Computed values

PBE0-D3(BJ)/SMD//B3LYP-D4 with 12 explicit outer waters run on [Fe(C2H3N3)(H2O)5]²⁺ + C2H3N3 ⇌ [Fe(C2H3N3)2(H2O)4]²⁺ + H2O in water, ligand, in any protonation state: 1,2,4-triazole (remark: the same calculation in ωB97M-V/SMD missed its lab check; the method's mean absolute error on like measurements is 3.3 log units) finished: log10 of the binding constant at 25 °C = -0.5
r2SCAN-D4/SMD//B3LYP-D4 with 12 explicit outer waters run on the aqueous equilibrium [Au(C3H4N2)(OH)] + C3H3N2⁻ ⇌ [Au(C3H3N2)2]⁻ + H2O, ligand, in any protonation state: pyrazole (remark: the same calculation in ωB97M-V/SMD missed its lab check; the method's mean absolute error on like measurements is 2.9 log units) finished: log10 of the binding constant at 25 °C = 10.3
r2SCAN-D4/SMD//B3LYP-D4 with no outer waters run on the aqueous equilibrium [Al(H2O)6]³⁺ + C6H15NO3 ⇌ [Al(C6H15NO3)(H2O)5]³⁺ + H2O, ligand, in any protonation state: triethanolamine (remark: the same calculation in ωB97M-V/SMD missed its lab check; the method's mean absolute error on like measurements is 10.1 log units) finished: log10 of the binding constant at 25 °C = 14.2
LC-ωPBE-D3(BJ)/SMD//B3LYP-D4 with no outer waters run on the aqueous equilibrium [V(H2O)6]³⁺ + NO3⁻ ⇌ [V(NO3)(H2O)5]²⁺ + H2O, ligand, in any protonation state: nitrate (remark: the same calculation in ωB97M-V/SMD missed its lab check; the method's mean absolute error on like measurements is 10.4 log units) finished: log10 of the binding constant at 25 °C = 3.3
ωB97M-V/C-PCM//B3LYP-D4 with no outer waters run on formation of [Pd(C3H2O4)2]²⁻ from [Pd(C3H2O4)(H2O)2] and C3H2O4²⁻ with release of 2 H2O in aqueous solution, ligand, in any protonation state: malonate (remark: the same calculation in ωB97M-V/SMD missed its lab check) finished: log10 of the binding constant at 25 °C = 22.2
ωB97M-V/SMD//B3LYP-D4 with 12 explicit outer waters plus a DLPNO-CCSD(T) correction found without them run on [Ga(NH2OH)2(H2O)4]³⁺ + NH2OH ⇌ [Ga(NH2OH)3(H2O)3]³⁺ + H2O in water, ligand, in any protonation state: hydroxylamine (remark: the same calculation in ωB97M-V/SMD missed its lab check; the method's mean absolute error on like measurements is 2.3 log units) finished: log10 of the binding constant at 25 °C = 0.6
r2SCAN-D4/SMD//B3LYP-D4 with no outer waters run on anation of [Co(H2O)6]³⁺ by C3H3N2⁻ in aqueous medium to yield [Co(C3H4N2)(OH)(H2O)4]²⁺ and H2O, ligand, in any protonation state: imidazole (remark: the same calculation in ωB97M-V/SMD missed its lab check; the method's mean absolute error on like measurements is 10.1 log units) finished: log10 of the binding constant at 25 °C = 34.1
PBE0-D3(BJ)/SMD//B3LYP-D4 with no outer waters run on [Pt(NH2OH)(H2O)3]²⁺ + NH2OH ⇌ [Pt(NH2OH)2(H2O)2]²⁺ + H2O in water, ligand, in any protonation state: hydroxylamine (remark: the same calculation in ωB97M-V/SMD missed its lab check; the method's mean absolute error on like measurements is 10.0 log units) finished: log10 of the binding constant at 25 °C = 13.4
ωB97M-V/C-PCM//B3LYP-D4 with no outer waters run on formation of [Sn(C6H4O2)2]²⁻ from [Sn(C6H4O2)(H2O)2] and C6H4O2²⁻ with release of 2 H2O in aqueous solution, ligand, in any protonation state: catecholate (remark: the same calculation in ωB97M-V/SMD missed its lab check) finished: log10 of the binding constant at 25 °C = 26.9
r2SCAN-D4/SMD//B3LYP-D4 with 12 explicit outer waters run on the aqueous equilibrium [Fe(C5H7O2)(H2O)4]²⁺ + C5H7O2⁻ ⇌ [Fe(C5H7O2)2(H2O)2]⁺ + 2 H2O, ligand, in any protonation state: acetylacetonate (remark: the same calculation in ωB97M-V/SMD missed its lab check; the method's mean absolute error on like measurements is 2.9 log units) finished: log10 of the binding constant at 25 °C = 11.3
ωB97M-V/SMD//B3LYP-D4 with 12 explicit outer waters plus a DLPNO-CCSD(T) correction found without them run on reaction [Pt(NO3)(H2O)3]⁺ + NO3⁻ ⇌ [Pt(NO3)2(H2O)2] + H2O in water, ligand, in any protonation state: nitrate (remark: the same calculation in ωB97M-V/SMD missed its lab check; the method's mean absolute error on like measurements is 2.3 log units) finished: log10 of the binding constant at 25 °C = -1.4
ωB97M-V/SMD//B3LYP-D4 with no outer waters run on the aqueous equilibrium [Ru(C5H7O2)(H2O)4]²⁺ + C5H7O2⁻ ⇌ [Ru(C5H7O2)2(H2O)2]⁺ + 2 H2O, ligand, in any protonation state: acetylacetonate (remark: this method missed its lab check; the method's mean absolute error on like measurements is 9.3 log units) finished: log10 of the binding constant at 25 °C = 23.7, standard Gibbs energy of reaction at 25 °C = -135.5 kJ/mol
ωB97M-V/C-PCM//B3LYP-D4 with no outer waters run on conversion of aqueous [Cu(H2O)6]²⁺ to [Cu(C5H10NO2S)(H2O)3]⁺ with uptake of one C5H10NO2S⁻ and loss of 3 H2O, ligand, in any protonation state: L-methioninate (remark: the same calculation in ωB97M-V/SMD missed its lab check) finished: log10 of the binding constant at 25 °C = 24.2
PBE0-D3(BJ)/SMD//B3LYP-D4 with no outer waters run on substitution of H2O in [GaI(H2O)5]²⁺ by I⁻ to give [GaI2(H2O)4]⁺ in water (remark: the same calculation in ωB97M-V/SMD missed its lab check; the method's mean absolute error on like measurements is 10.0 log units) finished: log10 of the binding constant at 25 °C = 3.1
PBE0-D3(BJ)/SMD//B3LYP-D4 with 12 explicit outer waters run on formation of [Cd(C3H2O4)2(H2O)3]²⁻ from [Cd(C3H2O4)(H2O)6] and C3H2O4²⁻ with release of 3 H2O in aqueous solution, ligand, in any protonation state: malonate (remark: the same calculation in ωB97M-V/SMD missed its lab check; the method's mean absolute error on like measurements is 3.3 log units; a structure keeps a stray imaginary mode) finished: log10 of the binding constant at 25 °C = 2.8
PBE0-D3(BJ)/SMD//B3LYP-D4 with 12 explicit outer waters run on reaction [Sn(H3SiO4)(H2O)3]⁺ + H3SiO4⁻ ⇌ [Sn(H3SiO4)2(H2O)2] + H2O in water, ligand, in any protonation state: silicate (remark: the same calculation in ωB97M-V/SMD missed its lab check; the method's mean absolute error on like measurements is 3.3 log units) finished: log10 of the binding constant at 25 °C = 4.3